Simulation summary

| formula | method | remark | result |
|---|---|---|---|
| InGaAs (87.5% In)/InGaSb (6.25% In) heterojunction, (110) orientation, at the in-plane lattice constant of GaSb | HSE06 + spin-orbit coupling | - | CBM of In₀.₀₆₂₅Ga₀.₉₃₇₅Sb relative to In₀.₈₇₅Ga₀.₁₂₅As 0.922 eV; VBM of In₀.₈₇₅Ga₀.₁₂₅As relative to In₀.₀₆₂₅Ga₀.₉₃₇₅Sb -0.589 eV; calculated energy gap of In₀.₈₇₅Ga₀.₁₂₅As 0.177 eV; calculated energy gap of In₀.₀₆₂₅Ga₀.₉₃₇₅Sb 0.510 eV |
| C2/m As2Te3(100) on Pm-3m SrTiO3(100) | r2SCAN+rVV10 | - | work of separation 0.293 J m-2; smallest cross-interface atomic separation 2.98 angstrom; interfacial dipole energy -0.485 eV |
| silver tantalate/sodium antimonate heterojunction, (001) orientation, at the in-plane lattice constant of SrTiO₃ | a dielectric-dependent hybrid + spin-orbit coupling | - | VBM of AgTaO₃ relative to NaSbO₃ 1.32 eV; calculated energy gap of AgTaO₃ 3.28 eV; calculated energy gap of NaSbO₃ 3.31 eV |
| a-ZrO₂ with a Fe₃Ca overlayer | r2SCAN with HSE06 band edges | a learned potential made the glass; doubtful | Schottky barrier Φp 4.38 eV |
| amorphous Si0.6Nb0.4O1.6N0.4 on GaN | dielectric-dependent PBE0 | a learned potential made the glass | calculated electronic band gap of the insulating layer 5.20 eV |
| gallium nitride channel with an a-Hf₀.₈Sm₀.₂O₁.₉ dielectric | r2SCAN with hybrid band edges | a learned potential made the glass; 4f levels left out | VBM of GaN relative to Hf₀.₈Sm₀.₂O₁.₉ 1.26 eV |
| R-3m BaSiF6(11-20) on R-3m CuRhO2(01-12) | r2SCAN+rVV10 with HSE06 band edges | - | VBM of BaSiF₆ relative to CuRhO₂ -4.74 eV; CBM of BaSiF₆ relative to CuRhO₂ 3.28 eV |
| KAs (001)/gadolinium indate (101̄0) interface | r2SCAN+rVV10 | - | work of separation 0.953 J m-2; smallest cross-interface atomic separation 2.45 angstrom; interfacial dipole energy -1.96 eV |
| tetragonal lead titanate (100) covered by HgCdTe₂ (100) [zincblende (110)] | r2SCAN+rVV10 with HSE06 band edges | - | VBM of HgCdTe₂ relative to PbTiO₃ 1.45 eV; CBM of HgCdTe₂ relative to PbTiO₃ -0.972 eV |
| a-SiO₂ with a Hf₃Nb overlayer | r2SCAN with HSE06 band edges | a learned potential made the glass; doubtful | Schottky barrier Φp 5.49 eV |
| Fm-3m Pd(100) on Cmc21 Bi2GeO5(100), fit 2 | r2SCAN+rVV10 | - | smallest cross-interface atomic separation 2.08 angstrom; interfacial dipole energy -0.253 eV |
| indium monoselenide/tin monosulfide bilayer | r2SCAN+rVV10 with HSE06 band edges | - | CBM of InSe relative to SnS -1.06 eV |